Computed values

At the PET-OMat-S (machine-learned potential) level, LaAgCoGe2 (I-4m2) shows a shear modulus (Hill average) of 46.52 GPa, a Young's modulus (Hill average) of 119.1 GPa, an elastic constant C11 of 143.6 GPa, an elastic constant C12 of 56.14 GPa, an elastic constant C13 of 68.76 GPa and an elastic constant C33 of 135.7 GPa.